Relaxed structures from a DFT study of these cases:
- an N dangling bond (backed by two Si) with S in place of the N near the interface of Si3N4 on the polar faces of GaN
- an N dangling bond (backed by two Si) near the interface of Si3N4 on the polar faces of GaN

They can include metastable forms and reference structures, such as a clean host or a free molecule. Learned potentials proposed many of the starting structures, and made any amorphous part.

A periodic cell (Ga75H20N145SSi50, charge +1, net moment 1 μB), relaxed in r2SCAN:
291
Lattice="11.4786 0 0 -0.4415 11.4701 0 -0.2932 -0.2245 23.9293" pbc="T T T"
H 7.247 10.3 0.024
N 10.159 1.229 0.452
N 0.036 6.628 0.542
N 9.184 4.402 0.691
N 1.686 0.431 0.836
N 6.993 1.964 0.795
N 3.839 2.71 0.845
N 0.763 3.563 0.841
N 6.133 4.979 0.773
N 2.168 8.854 0.831
N 10.54 9.634 0.784
N 4.302 11.087 0.784
N 3.059 5.773 0.86
N 8.306 7.353 0.928
N 5.266 8.075 0.895
N 7.418 10.401 1.012
Ga 8.734 2.499 1.262
Ga 9.233 10.967 1.323
Ga 6.531 0.272 1.449
Ga 0.406 1.676 1.366
Ga 5.693 3.168 1.415
Ga 10.952 4.873 1.424
Ga 4.751 6.26 1.42
Ga 1.787 7.027 1.368
Ga 10.137 7.839 1.35
Ga 0.843 10.182 1.386
Ga 3.371 0.898 1.46
Ga 2.585 4.086 1.47
Ga 7.848 5.56 1.467
Ga 3.918 9.333 1.494
Ga 6.999 8.611 1.56
N 0.357 1.741 3.339
N 8.797 2.505 3.273
N 10.969 4.831 3.342
N 10.109 7.844 3.311
N 9.222 10.936 3.299
N 6.535 0.196 3.4
N 3.475 0.947 3.408
N 5.655 3.26 3.372
N 2.57 4.002 3.41
N 7.877 5.548 3.385
N 4.815 6.315 3.388
N 1.694 7.087 3.353
N 3.911 9.362 3.411
N 0.817 10.122 3.359
N 7.004 8.61 3.463
Ga 1.682 0.449 3.987
Ga 10.093 1.236 3.991
Ga 7.013 1.995 3.96
Ga 3.901 2.735 4.028
Ga 0.804 3.509 4
Ga 9.213 4.268 3.986
Ga 6.103 5.029 4.022
Ga 3.025 5.805 3.987
Ga -0.05 6.6 4.019
Ga 8.354 7.335 4.017
Ga 2.123 8.86 4.018
Ga 10.533 9.644 3.973
Ga 7.457 10.426 4.004
Ga 5.231 8.082 4.056
Ga 4.346 11.155 4.052
N 7.009 1.988 5.929
N 9.219 4.276 5.938
N 10.531 9.645 5.933
N 1.689 0.457 5.96
N 10.094 1.224 5.956
N 3.903 2.747 5.98
N 0.81 3.51 5.957
N 6.118 5.034 5.965
N 3.022 5.803 5.953
N -0.064 6.579 5.968
N 8.346 7.345 5.958
N 5.228 8.095 5.991
N 2.132 8.873 5.967
N 7.456 10.414 5.955
N 4.346 11.158 5.995
Ga 6.563 0.209 6.591
Ga 3.451 0.966 6.608
Ga 0.381 1.732 6.619
Ga 8.763 2.494 6.58
Ga 5.677 3.244 6.588
Ga 2.575 4.023 6.604
Ga 10.983 4.786 6.598
Ga 7.888 5.554 6.562
Ga 4.785 6.3 6.597
Ga 1.713 7.085 6.593
Ga 10.106 7.877 6.598
Ga 7.006 8.624 6.57
Ga 3.896 9.37 6.605
Ga 0.811 10.149 6.611
Ga 9.218 10.91 6.6
N 8.758 2.502 8.534
N 5.673 3.24 8.543
N 7.886 5.569 8.503
N 4.788 6.291 8.547
N 1.718 7.089 8.538
N 6.999 8.628 8.516
N 3.894 9.358 8.547
N 6.553 0.197 8.555
N 3.456 0.971 8.563
N 0.391 1.725 8.597
N 2.572 4.017 8.572
N 10.998 4.784 8.561
N 10.114 7.903 8.551
N 0.822 10.148 8.584
N 9.217 10.909 8.561
Ga 9.204 4.3 9.128
Ga 6.132 5.022 9.146
Ga -0.051 6.6 9.138
Ga 8.338 7.359 9.115
Ga 5.237 8.086 9.132
Ga 10.082 1.23 9.178
Ga 6.997 1.979 9.184
Ga 3.905 2.753 9.2
Ga 3.014 5.803 9.195
Ga 2.136 8.861 9.214
Ga 7.448 10.398 9.174
Ga 4.325 11.143 9.154
Ga 1.721 0.443 9.255
Ga 0.832 3.499 9.26
Ga 10.549 9.682 9.267
N 8.349 7.388 11.036
N 10.046 1.248 11.113
N 9.193 4.341 11.062
N 6.144 4.996 11.098
N 3.005 5.804 11.146
N -0.057 6.63 11.066
N 5.249 8.058 11.074
N 7.436 10.396 11.144
N 4.287 11.096 11.095
N 1.76 0.424 11.236
N 6.997 1.959 11.161
N 3.91 2.761 11.164
N 2.146 8.836 11.178
N 0.819 3.486 11.299
N 10.559 9.75 11.305
Ga 10.956 4.862 11.643
Ga 6.485 0.149 11.703
Ga 8.774 2.564 11.699
Ga 7.869 5.637 11.702
Ga 4.802 6.265 11.691
Ga 10.096 7.907 11.724
Ga 7.002 8.598 11.697
Ga 3.933 9.29 11.736
Ga 3.519 0.971 11.808
Ga 5.683 3.231 11.763
Ga 1.678 7.057 11.813
Ga 9.13 11.005 11.846
Ga 0.338 1.628 11.861
Ga 2.617 4.048 11.907
Ga 0.926 10.118 11.982
H 0.126 0.967 13.279
N 6.054 -0.079 13.524
H 3.907 1.178 13.459
N 8.945 2.946 13.575
N 10.761 5.247 13.597
N 8.081 5.802 13.621
N 5.062 6.143 13.585
N 9.995 7.855 13.633
N 6.99 8.329 13.602
N 1.396 7.152 13.744
N 4.045 8.703 13.748
N 5.611 3.156 13.831
N 3.06 4.303 13.763
N 8.974 -0.011 13.933
H 0.008 4.592 13.916
N 1.542 9.852 13.957
H 6.594 3.329 14.065
Si 9.12 4.583 14.08
Si 8.398 7.445 14.147
H 4.256 9.65 14.104
Si 5.498 7.652 14.191
Si 4.656 4.679 14.319
Si -0.225 6.873 14.268
Si 5.487 1.278 14.505
Si 2.375 8.366 14.481
H 9.272 10.958 14.464
Si 6.904 11.135 14.603
Si 8.743 1.681 14.7
S 0.527 3.004 14.769
N 7.16 1.347 15.23
Si 2.354 3.911 15.231
Si 0.827 10.622 15.225
N 1.453 0.846 15.619
N 10.63 10.649 15.72
N 3.431 2.675 15.833
N 9.081 4.355 15.763
N 4.621 0.391 15.911
N 5.68 7.644 15.908
N 8.469 7.857 15.864
N 6.577 10.157 15.939
N 9.911 1.786 16.028
N -0.394 6.776 16.015
N 4.694 4.812 16.067
N 2.776 8.056 16.178
Si 3.047 1.141 16.341
Si 10.391 3.419 16.259
H 8.974 5.175 16.35
Si 11.238 0.791 16.376
N 1.943 5.197 16.371
Si 7.032 8.573 16.453
Si 9.806 7.578 16.907
Si 4.36 7.915 16.905
N 1.313 10.112 16.873
Si 5.27 10.841 16.933
H 6.416 2.003 17.043
Si 4.574 3.321 16.98
Si 0.486 5.715 17.132
Si 3.444 5.372 17.201
Si -0.344 10.196 17.334
N 11.039 4.163 17.607
Si 2.513 9.187 17.596
N 4.247 9.558 17.551
N 5.714 2.328 17.715
H 6.814 6.025 17.839
N 2.598 1.337 17.963
N 10.346 8.896 17.957
N -0.158 0.304 18.059
N 9.398 6.419 18.087
N 4.05 6.678 18.095
N 6.86 0.099 18.18
N 3.504 3.973 18.176
N 7.089 8.745 18.163
H 2.022 0.616 18.371
N 0.612 6.7 18.57
H 8.691 2.121 18.775
Si 7.927 5.977 18.801
Si 7.369 10.336 18.892
Si 2.677 2.726 18.957
Si 10.047 3.858 19.098
Si 5.925 1.257 19.162
N 9.629 2.18 19.161
N 8.354 4.411 19.345
N 2.075 8.846 19.313
Si 10.572 6.49 19.37
Si 10.342 0.66 19.484
N 8.975 10.64 19.523
Si 6.499 8.105 19.731
Si 10.114 9.275 19.666
Si 4.276 6.258 19.829
Si 1.605 7.247 19.926
N 4.977 -0.073 19.953
N 1.292 3.015 19.965
N 3.811 2.295 20.137
N 10.933 4.958 20.076
N 5.426 4.884 20.162
N 2.567 5.84 20.264
N 7.499 6.842 20.253
N 9.9 7.745 20.316
N 4.887 7.904 20.269
N 6.632 9.735 20.326
N 6.405 2.462 20.372
N 2.139 0.308 20.512
Si 7.113 4.031 20.45
Si 1.129 4.64 20.624
N -0.03 9.873 20.618
Si 1.715 10.053 20.59
Si 3.775 0.728 20.803
Si 4.901 3.354 20.771
Si 4.78 9.726 20.809
Si 1.13 1.584 21.069
N 10.99 0.915 21.165
H -0.39 10.675 21.151
N 0.708 7.347 21.544
Si 8.698 7.353 21.479
H 0.172 8.214 21.511
N 3.137 9.865 21.67
Si 7.259 10.081 21.926
N 8.362 0.275 22.151
N 7.363 4.296 22.182
N 0.775 4.819 22.326
N 8.211 8.735 22.316
N 4.522 3.627 22.424
N 9.551 6.013 22.363
N 5.526 10.133 22.408
H 7.559 0.813 22.501
N 4.076 0.928 22.477
Si 9.798 1.249 22.53
N 1.678 2.295 22.541
N 10.121 3.025 22.524
H 5.494 6.11 22.565
Si -0.158 6.228 22.655
Si 8.97 4.386 22.848
Si 5.787 4.717 22.959
Si 4.051 10.818 22.968
Si 3.431 2.397 23.057
Si 0.381 3.343 23.052
H 1.934 8.626 23.739
H 10.175 9.394 23.692
H 7.957 7.278 23.847
H 5.009 7.902 23.804

A periodic cell (Ga75H20N145SSi50, charge +1, net moment 1 μB), relaxed in r2SCAN:
291
Lattice="11.4786 0 0 -0.4415 11.4701 0 -0.2932 -0.2245 23.9293" pbc="T T T"
H 7.262 10.262 0.013
N 10.158 1.245 0.407
N 0.037 6.641 0.541
N 9.183 4.424 0.689
N 1.683 0.433 0.823
N 6.987 1.971 0.782
N 3.826 2.717 0.834
N 0.756 3.572 0.827
N 6.121 4.986 0.786
N 2.167 8.858 0.831
N 10.539 9.638 0.781
N 4.297 11.094 0.77
N 3.056 5.779 0.862
N 8.302 7.356 0.929
N 5.264 8.079 0.901
N 7.418 10.403 1
Ga 8.729 2.508 1.248
Ga 0.401 1.681 1.347
Ga 9.233 10.975 1.307
Ga 6.531 0.274 1.436
Ga 5.684 3.169 1.415
Ga 10.952 4.882 1.426
Ga 4.742 6.267 1.438
Ga 1.786 7.032 1.376
Ga 10.134 7.844 1.354
Ga 0.841 10.185 1.386
Ga 3.365 0.902 1.455
Ga 2.579 4.092 1.472
Ga 7.839 5.565 1.479
Ga 3.917 9.34 1.492
Ga 6.998 8.615 1.566
N 0.355 1.735 3.325
N 8.796 2.499 3.261
N 10.968 4.826 3.342
N 10.107 7.837 3.312
N 9.222 10.932 3.288
N 6.534 0.189 3.388
N 3.472 0.941 3.402
N 5.652 3.251 3.37
N 2.567 3.996 3.409
N 7.874 5.542 3.391
N 4.811 6.308 3.399
N 1.692 7.08 3.358
N 3.91 9.356 3.41
N 0.816 10.116 3.358
N 7.004 8.603 3.466
Ga 1.679 0.442 3.987
Ga 10.092 1.229 3.988
Ga 7.012 1.986 3.958
Ga 3.898 2.727 4.032
Ga 0.802 3.499 4.002
Ga 9.213 4.259 3.988
Ga 6.101 5.019 4.03
Ga 3.02 5.796 4
Ga -0.052 6.592 4.027
Ga 8.354 7.327 4.027
Ga 2.122 8.853 4.023
Ga 10.532 9.637 3.975
Ga 7.457 10.42 4.003
Ga 5.23 8.076 4.063
Ga 4.346 11.149 4.05
N 7.009 1.969 5.927
N 9.221 4.256 5.937
N 10.531 9.623 5.936
N 1.688 0.439 5.958
N 10.095 1.206 5.952
N 3.902 2.729 5.981
N 0.81 3.49 5.957
N 6.119 5.014 5.969
N 3.021 5.783 5.963
N -0.066 6.558 5.973
N 8.349 7.324 5.965
N 5.231 8.075 5.995
N 2.131 8.852 5.972
N 7.457 10.395 5.954
N 4.347 11.14 5.993
Ga 6.565 0.189 6.593
Ga 3.451 0.947 6.611
Ga 0.381 1.712 6.626
Ga 8.764 2.475 6.586
Ga 5.677 3.224 6.594
Ga 2.572 4.001 6.615
Ga 10.983 4.763 6.608
Ga 7.891 5.532 6.572
Ga 4.786 6.279 6.606
Ga 1.709 7.063 6.606
Ga 10.108 7.853 6.616
Ga 7.01 8.604 6.579
Ga 3.897 9.35 6.608
Ga 0.811 10.129 6.617
Ga 9.22 10.89 6.603
N 8.759 2.475 8.538
N 5.674 3.212 8.547
N 7.892 5.535 8.51
N 7.008 8.593 8.523
N 3.895 9.325 8.547
N 6.556 0.166 8.555
N 3.458 0.942 8.563
N 0.393 1.695 8.603
N 2.568 3.984 8.581
N 11 4.747 8.567
N 4.792 6.259 8.554
N 1.711 7.051 8.551
N 10.12 7.863 8.571
N 0.823 10.117 8.589
N 9.222 10.877 8.561
Ga 9.211 4.271 9.149
Ga 8.34 7.319 9.138
Ga 5.242 8.056 9.136
Ga 10.082 1.199 9.183
Ga 6.999 1.949 9.188
Ga 3.905 2.722 9.208
Ga 6.141 4.992 9.159
Ga 3.017 5.768 9.204
Ga -0.052 6.55 9.174
Ga 2.138 8.824 9.218
Ga 7.454 10.366 9.179
Ga 4.326 11.111 9.155
Ga 1.723 0.412 9.261
Ga 0.828 3.466 9.284
Ga 10.551 9.647 9.278
N 10.042 1.212 11.113
N 9.204 4.304 11.082
N 6.161 4.959 11.11
N -0.062 6.549 11.11
N 8.353 7.33 11.06
N 5.258 8.023 11.074
N 7.445 10.354 11.144
N 4.288 11.055 11.094
N 1.769 0.38 11.242
N 6.996 1.922 11.162
N 3.913 2.723 11.17
N 3.013 5.757 11.152
N 2.149 8.781 11.177
N 0.818 3.431 11.327
N 10.561 9.699 11.309
Ga 6.491 0.106 11.697
Ga 8.773 2.531 11.702
Ga 10.951 4.785 11.742
Ga 4.812 6.228 11.688
Ga 10.103 7.855 11.739
Ga 7.012 8.556 11.702
Ga 3.935 9.247 11.736
Ga 3.527 0.932 11.813
Ga 5.685 3.197 11.771
Ga 7.886 5.58 11.759
Ga 1.681 7 11.822
Ga 0.337 1.562 11.881
Ga 2.618 4.003 11.927
Ga 9.139 10.967 11.862
Ga 0.929 10.067 11.979
H 0.057 0.745 13.224
N 6.057 -0.124 13.514
H 3.931 1.151 13.462
N 8.94 2.901 13.574
N 5.081 6.113 13.576
N 10.011 7.766 13.64
N 7.011 8.275 13.605
N 8.102 5.726 13.696
N 4.056 8.649 13.743
N 5.619 3.137 13.831
N 3.06 4.289 13.775
N 10.755 5.11 13.751
N 1.399 7.066 13.754
N 8.976 -0.062 13.911
N 1.565 9.764 13.918
H 6.601 3.319 14.061
H -0.037 4.428 14.105
H 4.245 9.599 14.103
Si 9.094 4.477 14.22
Si 8.412 7.384 14.164
Si 5.514 7.614 14.191
Si 4.651 4.664 14.32
Si -0.219 6.784 14.291
Si 5.513 1.255 14.489
Si 2.38 8.292 14.464
H 9.297 10.945 14.459
Si 6.909 11.096 14.588
Si 8.744 1.626 14.663
S 0.662 2.712 14.689
N 7.167 1.309 15.208
Si 2.349 3.8 15.218
Si 0.9 10.584 15.177
N 1.668 0.762 15.528
N 10.694 10.772 15.595
N 3.522 2.673 15.841
N 4.684 0.374 15.908
N 8.776 4.203 15.92
N 5.688 7.627 15.912
N 8.473 7.835 15.87
N 6.595 10.136 15.938
N 9.853 1.733 16.001
N -0.411 6.747 16.027
N 4.701 4.854 16.062
Si -0.081 0.963 16.171
N 2.775 8.012 16.168
Si 3.156 1.13 16.333
N 1.894 5.097 16.372
H 8.517 5.066 16.387
Si 7.038 8.558 16.448
Si 9.789 3.192 16.833
N 1.281 10.068 16.841
Si 9.819 7.595 16.902
Si 4.358 7.909 16.895
Si 5.287 10.825 16.921
H 6.421 1.994 17.01
Si 4.623 3.37 16.977
Si 0.438 5.656 17.11
Si 3.411 5.378 17.169
Si -0.38 10.304 17.225
N 4.233 9.553 17.525
N 10.929 4.168 17.617
Si 2.489 9.17 17.566
N 5.765 2.369 17.703
N -0.112 0.437 17.921
N 2.633 1.355 17.937
H 6.842 6.032 17.888
N 10.326 8.986 17.884
N 9.415 6.476 18.128
N 4.024 6.681 18.088
N 6.845 0.116 18.158
N 3.545 4.002 18.175
N 7.097 8.761 18.159
H 2.04 0.639 18.327
N 0.63 6.713 18.537
N 9.578 2.314 18.789
Si 2.711 2.749 18.924
Si 7.954 6.048 18.855
Si 7.373 10.371 18.854
H 8.588 2.273 19.039
Si 5.926 1.291 19.142
Si 10.076 4.003 19.172
Si 10.358 0.749 19.297
N 2.069 8.871 19.3
N 8.387 4.49 19.442
Si 10.608 6.583 19.38
N 8.987 10.741 19.416
Si 10.121 9.358 19.597
Si 6.505 8.154 19.73
Si 4.282 6.294 19.812
N 4.981 -0.039 19.939
N 1.325 3.086 19.926
Si 1.616 7.28 19.902
N 3.836 2.315 20.116
N 10.986 5.057 20.118
N 5.433 4.923 20.174
N 4.892 7.943 20.248
N 2.582 5.88 20.276
N 7.505 6.908 20.29
N 9.908 7.843 20.299
N 6.655 9.784 20.306
N 6.43 2.508 20.36
N 2.132 0.357 20.489
Si 7.093 4.102 20.484
Si 1.191 4.697 20.635
N -0.038 9.956 20.564
Si 1.707 10.098 20.556
Si 3.772 0.752 20.793
Si 4.904 3.38 20.768
Si 4.778 9.767 20.785
N 10.929 1.062 20.999
Si 1.115 1.65 21
H -0.401 10.767 21.071
N 0.708 7.389 21.528
Si 8.719 7.439 21.483
H 0.171 8.255 21.495
N 3.131 9.909 21.639
Si 7.254 10.141 21.91
N 8.341 0.345 22.098
N 7.345 4.347 22.207
N 0.796 4.854 22.333
N 8.231 8.819 22.318
N 4.508 3.648 22.417
N 9.555 6.071 22.356
N 5.521 10.169 22.384
H 7.542 0.878 22.467
N 4.067 0.952 22.466
Si 9.777 1.306 22.477
N 1.651 2.315 22.505
N 10.105 3.08 22.494
H 5.455 6.135 22.585
Si -0.15 6.263 22.652
Si 8.959 4.443 22.854
Si 3.414 2.413 23.046
Si 0.378 3.375 23.039
Si 5.762 4.744 22.977
Si 4.042 10.84 22.954
H 1.93 8.627 23.739
H 10.171 9.396 23.689
H 7.951 7.264 23.848
H 5.007 7.894 23.81

A periodic cell (Ga75H20N145SSi50, charge +2), relaxed in r2SCAN:
291
Lattice="11.4786 0 0 -0.4415 11.4701 0 -0.2932 -0.2245 23.9293" pbc="T T T"
H 7.278 10.254 0.016
N 10.149 1.243 0.414
N 0.032 6.644 0.54
N 9.174 4.423 0.692
N 1.677 0.434 0.822
N 6.981 1.971 0.779
N 3.82 2.716 0.834
N 0.749 3.571 0.831
N 6.114 4.985 0.783
N 2.163 8.858 0.833
N 10.535 9.639 0.784
N 4.289 11.096 0.769
N 3.052 5.779 0.858
N 8.298 7.356 0.934
N 5.261 8.079 0.902
N 7.415 10.402 1.004
Ga 8.719 2.51 1.259
Ga 9.23 10.972 1.318
Ga 6.528 0.273 1.435
Ga 0.398 1.68 1.354
Ga 5.679 3.168 1.418
Ga 10.945 4.883 1.43
Ga 4.737 6.268 1.44
Ga 1.783 7.032 1.378
Ga 10.13 7.846 1.359
Ga 0.838 10.185 1.39
Ga 3.358 0.902 1.46
Ga 2.575 4.094 1.474
Ga 7.832 5.566 1.482
Ga 3.913 9.34 1.494
Ga 6.993 8.614 1.572
N 0.354 1.736 3.329
N 8.795 2.5 3.265
N 10.967 4.827 3.344
N 10.107 7.838 3.315
N 9.222 10.933 3.294
N 6.535 0.19 3.388
N 3.472 0.943 3.404
N 5.652 3.252 3.372
N 2.567 3.998 3.411
N 7.873 5.543 3.393
N 4.81 6.309 3.401
N 1.692 7.081 3.359
N 3.911 9.357 3.411
N 0.816 10.117 3.361
N 7.004 8.604 3.471
Ga 1.679 0.443 3.989
Ga 10.092 1.231 3.991
Ga 7.011 1.987 3.96
Ga 3.898 2.729 4.032
Ga 0.802 3.502 4.002
Ga 9.212 4.261 3.99
Ga 6.101 5.021 4.031
Ga 3.021 5.799 4.002
Ga -0.051 6.594 4.028
Ga 8.355 7.328 4.029
Ga 2.123 8.853 4.024
Ga 10.532 9.637 3.978
Ga 7.457 10.421 4.005
Ga 4.347 11.15 4.05
Ga 5.23 8.077 4.065
N 7.015 1.972 5.93
N 9.225 4.259 5.942
N 10.535 9.623 5.94
N 1.693 0.441 5.961
N 10.099 1.209 5.956
N 3.907 2.733 5.983
N 0.815 3.493 5.959
N 6.124 5.018 5.972
N 3.025 5.787 5.967
N -0.06 6.56 5.976
N 8.354 7.326 5.968
N 5.236 8.078 5.998
N 2.136 8.853 5.973
N 7.462 10.397 5.957
N 4.352 11.142 5.994
Ga 6.57 0.191 6.591
Ga 3.458 0.95 6.604
Ga 0.386 1.716 6.621
Ga 8.769 2.479 6.587
Ga 5.683 3.228 6.591
Ga 2.577 4.005 6.613
Ga 10.989 4.767 6.607
Ga 7.896 5.535 6.572
Ga 4.792 6.283 6.605
Ga 1.713 7.066 6.607
Ga 10.113 7.853 6.616
Ga 7.015 8.606 6.578
Ga 3.901 9.352 6.606
Ga 0.816 10.13 6.612
Ga 9.224 10.892 6.602
N 8.77 2.479 8.544
N 5.684 3.217 8.548
N 7.903 5.539 8.513
N 7.018 8.597 8.526
N 6.567 0.169 8.556
N 3.472 0.947 8.561
N 0.402 1.699 8.603
N 2.578 3.99 8.585
N 11.011 4.75 8.57
N 4.803 6.265 8.557
N 1.718 7.057 8.556
N 10.13 7.86 8.576
N 3.903 9.33 8.55
N 0.831 10.119 8.587
N 9.231 10.881 8.566
Ga 9.223 4.278 9.148
Ga 8.349 7.323 9.139
Ga 5.253 8.063 9.133
Ga 4.338 11.115 9.147
Ga 1.736 0.415 9.238
Ga 10.093 1.202 9.177
Ga 7.007 1.952 9.182
Ga 3.918 2.729 9.197
Ga 6.152 4.997 9.155
Ga 3.027 5.778 9.198
Ga -0.042 6.549 9.181
Ga 2.145 8.829 9.216
Ga 7.462 10.369 9.176
Ga 0.838 3.469 9.278
Ga 10.559 9.643 9.267
N 10.059 1.216 11.121
N 9.225 4.311 11.086
N 6.177 4.967 11.111
N 3.028 5.773 11.149
N -0.045 6.54 11.128
N 8.365 7.334 11.066
N 5.271 8.036 11.076
N 7.458 10.359 11.148
N 4.306 11.063 11.093
N 1.795 0.382 11.223
N 7.009 1.925 11.162
N 3.932 2.731 11.169
N 2.155 8.794 11.182
N 0.835 3.421 11.338
N 10.571 9.69 11.301
Ga 6.506 0.111 11.697
Ga 8.782 2.539 11.684
Ga 4.83 6.242 11.68
Ga 10.117 7.848 11.741
Ga 7.027 8.562 11.705
Ga 3.943 9.258 11.727
Ga 3.547 0.942 11.78
Ga 5.705 3.208 11.766
Ga 10.974 4.773 11.75
Ga 7.902 5.584 11.757
Ga 1.697 7.014 11.826
Ga 9.159 10.961 11.843
Ga 0.359 1.524 11.855
Ga 2.641 4.016 11.901
Ga 0.927 10.084 11.962
H 0.065 0.492 13.16
N 6.059 -0.115 13.518
H 3.98 1.18 13.479
N 8.939 2.909 13.556
N 5.115 6.139 13.569
N 10.031 7.741 13.645
N 7.029 8.289 13.616
N 8.134 5.727 13.699
N 4.057 8.684 13.75
N 5.625 3.158 13.832
N 3.076 4.359 13.751
N 10.814 5.047 13.81
N 1.406 7.129 13.761
N 8.971 -0.049 13.921
N 1.57 9.856 13.93
H 6.605 3.337 14.069
H 4.266 9.637 14.092
H -0.001 4.368 14.184
Si 9.109 4.471 14.224
Si 8.427 7.387 14.171
Si 5.52 7.642 14.19
S 1.095 2.327 14.336
Si 4.67 4.697 14.302
Si -0.196 6.776 14.305
H 9.277 10.926 14.44
Si 5.485 1.265 14.471
Si 2.38 8.356 14.469
Si 8.738 1.641 14.633
Si 6.902 11.105 14.597
Si 0.84 10.682 15.141
N 7.171 1.317 15.216
Si 2.402 3.801 15.174
N 1.409 1.024 15.466
N 10.67 10.693 15.685
N 3.513 2.644 15.827
N 4.644 0.361 15.912
N 9.96 1.843 15.906
N 8.742 4.19 15.922
N 5.674 7.633 15.915
N 8.479 7.845 15.881
N 6.59 10.141 15.943
N 4.671 4.84 16.047
N -0.406 6.748 16.037
N 2.743 8.07 16.178
Si 11.216 0.831 16.318
N 1.86 5.057 16.333
Si 3.113 1.119 16.352
H 8.391 5.03 16.368
Si 7.033 8.558 16.453
Si 9.778 3.227 16.847
N 1.386 10.283 16.814
Si 9.823 7.586 16.914
Si 4.341 7.91 16.898
Si 5.285 10.826 16.926
H 6.416 1.996 17.009
Si 4.61 3.358 16.972
Si 0.43 5.65 17.113
Si 3.382 5.366 17.151
Si -0.284 10.249 17.294
Si 2.512 9.241 17.548
N 4.25 9.554 17.54
N 10.934 4.167 17.622
N 5.75 2.361 17.698
N 2.558 1.372 17.923
H 6.845 6.023 17.881
N 10.409 8.943 17.928
N -0.156 0.379 17.986
N 9.413 6.47 18.136
N 3.989 6.671 18.07
N 6.842 0.117 18.163
N 3.517 3.994 18.153
N 7.095 8.753 18.163
H 2.095 0.623 18.41
N 0.632 6.685 18.539
N 9.566 2.298 18.769
Si 2.686 2.759 18.926
Si 7.95 6.04 18.858
Si 7.352 10.357 18.865
H 8.572 2.275 19.011
Si 5.91 1.288 19.146
Si 10.069 3.994 19.186
N 2.03 8.899 19.26
Si 10.314 0.725 19.36
N 8.379 4.477 19.437
Si 10.606 6.575 19.392
N 8.963 10.709 19.439
Si 10.111 9.342 19.629
Si 6.49 8.141 19.733
Si 4.269 6.281 19.804
N 4.96 -0.047 19.926
N 1.312 3.089 19.934
Si 1.614 7.283 19.884
N 3.833 2.303 20.086
N 10.976 5.048 20.126
N 5.42 4.91 20.155
N 4.872 7.93 20.232
N 2.576 5.88 20.273
N 7.491 6.894 20.291
N 9.891 7.828 20.312
N 6.628 9.773 20.309
N 6.42 2.499 20.358
N 2.112 0.361 20.472
Si 7.082 4.094 20.485
Si 1.183 4.702 20.646
N -0.053 9.95 20.59
Si 1.692 10.101 20.556
Si 3.756 0.746 20.787
Si 4.892 3.372 20.761
Si 4.762 9.761 20.782
N 10.91 1.057 21.015
Si 1.099 1.65 21.008
H -0.416 10.743 21.121
N 0.702 7.381 21.508
Si 8.702 7.425 21.494
H 0.167 8.248 21.486
N 3.112 9.908 21.626
Si 7.233 10.135 21.914
N 8.323 0.341 22.102
N 7.334 4.343 22.204
N 0.789 4.853 22.338
N 8.211 8.812 22.315
N 4.493 3.642 22.407
N 9.545 6.064 22.36
N 5.499 10.164 22.379
N 4.049 0.948 22.457
H 7.522 0.874 22.468
Si 9.754 1.305 22.507
N 1.639 2.311 22.506
N 10.094 3.077 22.496
H 5.438 6.126 22.574
Si -0.158 6.262 22.657
Si 8.947 4.439 22.861
Si 3.403 2.41 23.049
Si 0.366 3.374 23.046
Si 5.749 4.739 22.977
Si 4.027 10.839 22.956
H 1.926 8.627 23.741
H 10.17 9.399 23.693
H 5.005 7.894 23.812
H 7.943 7.263 23.853
